[r2SCAN+U] (100) Ba3V4O13 surface (space group C2/c, monoclinic): adsorption energy of H2O at a cation site = -0.84 eV, adsorption energy of NH3 at a cation site = -0.59 eV, E_ads(H2O) − E_ads(NH3) on a metal or metalloid ion = -0.25 eV
[r2SCAN+U] (001) BaV4O10 surface (space group P-1, triclinic): adsorption energy of H2O at a cation site = -0.52 eV, adsorption energy of NH3 at a cation site = -0.63 eV, E_ads(H2O) − E_ads(NH3) on a metal or metalloid ion = 0.11 eV
[DFT-r2SCAN] (0001) Ba3(BO3)2 surface (space group R-3c, rhombohedral): adsorption energy of H2O at a cation site = -1.01 eV, adsorption energy of CO at a cation site = -0.22 eV, E_ads(CO) − E_ads(H2O) on a metal or metalloid ion = 0.79 eV
[r2SCAN+U] (01-12) CaMnZr2O6 surface (space group R3, rhombohedral) (remark: with the H2O split): adsorption energy of H2O at a cation site = -1.83 eV, E_ads(H2O) − E_ads(NH3) on a metal or metalloid ion = -0.55 eV
[DFT-r2SCAN] (0001) corundum-type Mg4Ta2O9 surface (space group P-3c1, trigonal): adsorption energy of H2O at a cation site = -1.02 eV, adsorption energy of NH3 at a cation site = -1.04 eV, E_ads(H2O) − E_ads(NH3) on a metal or metalloid ion = 0.02 eV
[r2SCAN+U] gamma-Fe2SiO4 (space group Fd-3m), (01-12) surface, on: cation (remark: with the H2O split): adsorption energy of H2O at a cation site = -1.76 eV, E_ads(CO) − E_ads(H2O) on a metal or metalloid ion = 1.12 eV
[r2SCAN+U] (11-1) V2O3 surface (space group C2/c, monoclinic): adsorption energy of H2O at a cation site = -1.20 eV, adsorption energy of NH3 at a cation site = -1.32 eV, E_ads(H2O) − E_ads(NH3) on a metal or metalloid ion = 0.12 eV
[r2SCAN+U] (0001) Cu3Co3Te2O12 surface (space group R-3, rhombohedral), on: cation: adsorption energy of H2O at a cation site = -0.76 eV, adsorption energy of NH3 at a cation site = -1.14 eV
[DFT-r2SCAN] SrMn4O8 (space group C2/m), (11-2) surface: adsorption energy of H2O at a cation site = -1.11 eV, adsorption energy of NH3 at a cation site = -0.92 eV
[DFT-r2SCAN] (010) Sr4LaO(BO3)3 surface (space group Cm, monoclinic), on: cation (remark: with the H2O split): adsorption energy of H2O at a cation site = -3.49 eV
[DFT-r2SCAN] (001) Ba2InOsO6 surface (space group Fm-3m, cubic), on: cation (remark: with the H2O split): adsorption energy of H2O at a cation site = -1.87 eV, E_ads(CO) − E_ads(H2O) on a metal or metalloid ion = 1.50 eV
[DFT-r2SCAN] (110) β-Li3PO4 surface: adsorption energy of H2O at a cation site = -0.78 eV, adsorption energy of NH3 at a cation site = -0.65 eV, E_ads(H2O) − E_ads(NH3) on a metal or metalloid ion = -0.13 eV
[DFT-r2SCAN] (210) SrNd2BeO5 surface (space group Pna2_1, orthorhombic) (remark: with the H2O split): adsorption energy of H2O at a cation site = -2.68 eV
[r2SCAN+U] (100) Sr7Mn4O15 surface (space group P2_1/c, monoclinic) (remark: with the H2O split): adsorption energy of H2O at a cation site = -1.85 eV
[r2SCAN+U] (10-14) calcite-type VBO3 surface: adsorption energy of H2O at a cation site = -1.27 eV, adsorption energy of NH3 at a cation site = -1.45 eV, E_ads(H2O) − E_ads(NH3) on a metal or metalloid ion = 0.18 eV
[DFT-r2SCAN] SrTb2O4 (space group Pnma), (001) surface (remark: with the H2O split): adsorption energy of H2O at a cation site = -1.71 eV, E_ads(CO) − E_ads(H2O) on a metal or metalloid ion = 1.28 eV
[DFT-r2SCAN] (100) Ca6ZrO8 surface (space group Fm-3m, cubic) (remark: with the H2O split): adsorption energy of H2O at a cation site = -1.04 eV, E_ads(H2O) − E_ads(NH3) on a metal or metalloid ion = -0.41 eV
[r2SCAN+U] (100) GeVO4 surface (space group I4_1md, tetragonal) (remark: with the H2O split): adsorption energy of H2O at a cation site = -1.18 eV, E_ads(H2O) − E_ads(NH3) on a metal or metalloid ion = 0.15 eV
[DFT-r2SCAN] BaS4O13 (space group C2/c), (001) surface: adsorption energy of H2O at a cation site = -0.76 eV, adsorption energy of NH3 at a cation site = -0.80 eV, E_ads(H2O) − E_ads(NH3) on a metal or metalloid ion = 0.03 eV
[DFT-r2SCAN] (10-12) Mg2VO3 surface (space group P-3m1, trigonal): adsorption energy of H2O at a cation site = -0.71 eV, adsorption energy of NH3 at a cation site = -0.86 eV, E_ads(H2O) − E_ads(NH3) on a metal or metalloid ion = 0.15 eV
[DFT-r2SCAN] (101) melilite-type Ba2MnGe2O7 surface (remark: with the H2O split): adsorption energy of H2O at a cation site = -1.11 eV, E_ads(CO) − E_ads(H2O) on a metal or metalloid ion = 0.57 eV
[r2SCAN+U] (51-1) Mg3FeO4 surface (space group C2/m, monoclinic): adsorption energy of H2O at a cation site = -0.64 eV, adsorption energy of NH3 at a cation site = -0.63 eV, E_ads(H2O) − E_ads(NH3) on a metal or metalloid ion = -0.01 eV
[DFT-r2SCAN] (110) Ti2Si2O7 surface (space group C2/m, monoclinic): adsorption energy of H2O at a cation site = -1.02 eV, adsorption energy of NH3 at a cation site = -1.15 eV, E_ads(H2O) − E_ads(NH3) on a metal or metalloid ion = 0.13 eV
[DFT-r2SCAN] (001) Gd2Te4O11 surface (space group C2/c, monoclinic) (remark: with the H2O split): adsorption energy of H2O at a cation site = -0.62 eV